Crystal  Symmetry  Theory  Result
RbPuSnBr6  P312, #149  r2SCAN+U  site-resolved magnetic moment (Pu) 4.81 μ_B
RbLiUCl5  C2/c, #15  r2SCAN+U  site-resolved magnetic moment (U) 2.72 μ_B
CuCoSe4  P2_1/c, #14  r²SCAN  site-resolved magnetic moment (Cu) -0.10 μ_B; site-resolved magnetic moment (Co) 0.76 μ_B
Eu2RhSbO7  Imma, #74  r²SCAN  site-resolved magnetic moment (Rh) -0.22 μ_B
calcium chromate(V)  C2, #5  r2SCAN+U  site-resolved magnetic moment (Cr) 0.78 μ_B
RuPt4  I4/m, #87  r²SCAN  site-resolved magnetic moment (Ru) 0.49 μ_B; site-resolved magnetic moment (Pt) 0.06 μ_B
LiMgPdF6  P4_2nm, #102  r²SCAN  site-resolved magnetic moment (Pd) 0.62 μ_B
SrCeO2I  Cmcm  r2SCAN+U  site-resolved magnetic moment (Ce) 0.92 μ_B
BaAuAmSe3  Cmcm, #63  r2SCAN+rVV10  site-resolved magnetic moment (Au) -0.06 μ_B; site-resolved magnetic moment (Am) 6.04 μ_B
LaNi9Zn2  P4/mbm, #127  r²SCAN  site-resolved magnetic moment (La) -0.08 μ_B
MoPt3  I4/mmm  r²SCAN  site-resolved magnetic moment (Mo) 0.43 μ_B
MnFe2PtN  P4/mmm, #123  r²SCAN  site-resolved magnetic moment (Mn) 3.19 μ_B; site-resolved magnetic moment (Fe) 2.74 μ_B; site-resolved magnetic moment (Pt) 0.42 μ_B
Ni4Rh3Ir2  C2/m, #12  r²SCAN  site-resolved magnetic moment (Ir) 0.33 μ_B
La2AmO5  C2/c, #15  r²SCAN  site-resolved magnetic moment (Am) 4.54 μ_B
C4H12CuN10O2  P2_1/c, #14  r2SCAN+rVV10  site-resolved magnetic moment (Cu) 0.66 μ_B
CaMnGe2O7  C2, #5  r2SCAN+U  site-resolved magnetic moment (Mn) 2.61 μ_B